MnCo2Ge in Fm-3m / DFT (LDA) / electronic DOS in a window of about ±0.4 eV centered on the Fermi energy 0.499 states/eV per atom / DOS spin polarization near EF 25.99 % / maximum site-projected spin moment 2.915 μB; vs lab value: ordered moment 3.6 μB (L21, for Mn)
Y5Ag2In in I4/mcm, neutral Y vacancy (14-fold site), 32-atom cell / DFT-HSE06 / electronic DOS in a window of about ±0.4 eV centered on the Fermi energy 0.933 states/eV per atom
Ag3Cu2Al3 in P3m1, neutral Cu vacancy (next to 3 Al and 9 Cu), 32-atom cell / DFT-HSE06 / electronic DOS in a window of about ±0.4 eV centered on the Fermi energy 0.250 states/eV per atom
AgGaAl5 in P4/mmm, cadmium at the gallium position (Cd_Ga), on 1 of 4 sublattice sites / DFT-PBEsol / electronic DOS in a window of about ±0.4 eV centered on the Fermi energy 0.406 states/eV per atom
CsCl-type PdAl, niobium at the palladium position (Nb_Pd), on 1 of 16 sublattice sites / r²SCAN+SOC / electronic DOS in a window of about ±0.4 eV centered on the Fermi energy 0.343 states/eV per atom
MoSi2-type Cr2Al, rhodium at the chromium position (Rh_Cr), on 1 of 18 sublattice sites / DFT-r2SCAN / electronic DOS in a window of about ±0.4 eV centered on the Fermi energy 0.654 states/eV per atom
Ta6CoSn2 in P31m, neutral tantalum on the tin site (Ta_Sn), 27-atom simulation cell / DFT-HSE06 / electronic DOS in a window of about ±0.4 eV centered on the Fermi energy 0.487 states/eV per atom
TiPt3Se8 in P-3m1, neutral Ti-on-Pt antisite (site 2 of 2), 36-atom cell / r²SCAN+D3(BJ) / electronic DOS in a window of about ±0.4 eV centered on the Fermi energy 0.284 states/eV per atom
Sc2ZrAl5 in I4/mmm, neutral zirconium on the scandium site (Zr_Sc), 32-atom simulation cell / DFT-HSE06 / electronic DOS in a window of about ±0.4 eV centered on the Fermi energy 0.361 states/eV per atom
hcp elemental iron, niobium at a substitutional site (Nb_Fe), on 1 of 36 sublattice sites / MVS / electronic DOS in a window of about ±0.4 eV centered on the Fermi energy 1.075 states/eV per atom / DOS spin polarization near EF -70.93 % / net μ_spin per cell 97.34 μB / maximum site-projected spin moment 2.941 μB
Au4In7Bi in P-43m, neutral indium vacancy (V_In) (site 2 of 3), 24-atom simulation cell / SOGGA / electronic DOS in a window of about ±0.4 eV centered on the Fermi energy 0.348 states/eV per atom
nickel (Ni) / DFT (LDA) / electronic DOS in a window of about ±0.4 eV centered on the Fermi energy 1.617 states/eV per atom / DOS spin polarization near EF -59.70 % / maximum site-projected spin moment 0.607 μB; vs lab value: ordered moment 0.6 μB (fcc, for Ni, 0 K, neutron diffraction)
NbNi2Al5 in C2/m, iron at the nickel position (Fe_Ni), on 1 of 8 sublattice sites / vdW-DF2 / electronic DOS in a window of about ±0.4 eV centered on the Fermi energy 0.310 states/eV per atom
Nb2W2Se7Te in P1, arsenic at the selenium position (As_Se) (site 3 of 7), on 1 of 14 sublattice sites / HSE03 / electronic DOS in a window of about ±0.4 eV centered on the Fermi energy 0.373 states/eV per atom
Cu4In3Sn in Pmm2 / DFT-HSE06 / electronic DOS in a window of about ±0.4 eV centered on the Fermi energy 0.272 states/eV per atom
Ti4AuInN2 in P-6m2, neutral Ti-on-Au antisite, 32-atom cell / DFT-PBEsol / electronic DOS in a window of about ±0.4 eV centered on the Fermi energy 0.649 states/eV per atom
Y2AuZn7 in C222 / DFT-r2SCAN / electronic DOS in a window of about ±0.4 eV centered on the Fermi energy 0.489 states/eV per atom
Pt7Ag5 in P2/m / SOGGA / electronic DOS in a window of about ±0.4 eV centered on the Fermi energy 0.900 states/eV per atom
CaCo3Ga2 in P6/mmm, titanium at the calcium position (Ti_Ca), on 1 of 6 sublattice sites / SOGGA / electronic DOS in a window of about ±0.4 eV centered on the Fermi energy 1.106 states/eV per atom / DOS spin polarization near EF -47.86 % / net μ_spin per cell 11.94 μB / maximum site-projected spin moment 1.000 μB
Ti3Ru2Cu in P4/mmm, neutral copper on the titanium site (Cu_Ti) (next to 8 Ru), 24-atom simulation cell / DFT-PBEsol / electronic DOS in a window of about ±0.4 eV centered on the Fermi energy 0.741 states/eV per atom
Pt3Pd13 in Amm2, neutral He interstitial, 32-atom cell / MS-B86bl / electronic DOS in a window of about ±0.4 eV centered on the Fermi energy 1.548 states/eV per atom
AuCu2In in I-4m2, neutral Au vacancy, 36-atom cell / DFT-r2SCAN / electronic DOS in a window of about ±0.4 eV centered on the Fermi energy 0.293 states/eV per atom
Pt4Ag in C2/m / WC / electronic DOS in a window of about ±0.4 eV centered on the Fermi energy 1.212 states/eV per atom
VPd3 in P63/mmc, Pt substituting for Pd, 1 in 18 / r²SCAN+D3(BJ)-ATM / electronic DOS in a window of about ±0.4 eV centered on the Fermi energy 0.742 states/eV per atom / DOS spin polarization near EF 51.88 % / net μ_spin per cell 7.552 μB / maximum site-projected spin moment 1.413 μB